First-principles data

| Formula | Space group | System | Method | Remark | Result | lab value |
|---|---|---|---|---|---|---|
| hexagonal SiC | P63/mmc, #194 | - | DFT (PBE) | doubtful: it includes the strain energy of another functional's geometry | formation energy 0.5 eV atom⁻¹ | SiC (3C, F-43m): formation enthalpy = -62.7 kJ/mol, or -0.325 eV/atom (298 K) |
| tetragonal Rb3K3Ag2O2 | P-4m2, #115 | - | SevenNet-0 (machine-learned potential) | - | average volume per atom 33 Å³/atom | - |
| monoclinic HfTiVN3 | C2/m, #12 | - | LDA (VWN) | - | density of states N(E) averaged over approximately EF ± 0.4 eV 0.528 states/eV per atom; maximum local spin moment 0.000 μ_B | - |
| Co2Si-type Ni2Ge | - | +1.5% biaxial strain in (010), no Poisson relaxation | CHGNet 0.3.0 (machine-learned potential) | - | strain-induced change in total energy 4.371 meV atom⁻¹; mean in-plane stress (negative in compression) 3.827 GPa | - |
| monoclinic YSc2InN4 | P2/m, #10 | under +4.5% shear between [100] and [010] | r2SCAN+D3(BJ) | - | strain-induced change in total energy 10.84 meV atom⁻¹; σ_shear 6.227 GPa | - |
| hexagonal ScNbSe4 | P-6m2, #187 | - | PBE+D3(BJ) | - | density of states N(E) averaged over approximately EF ± 0.2 eV 1.041 states/eV per atom; C11 67.71 GPa; C12 77.75 GPa; C13 21.88 GPa; C33 48.64 GPa; C44 4.78 GPa | - |
| monoclinic CsLuC2O6 | C2/c, #15 | +2% strain along [100], no Poisson relaxation | r2SCAN meta-GGA | - | effective mass of electrons 1.06 m0 | - |
| tetragonal Pb2CuTeO6 | I4/m, #87 | +2% biaxial strain in (001), no Poisson relaxation | PBE+U | - | net magnetic moment μ 0.1 μ_B/atom | - |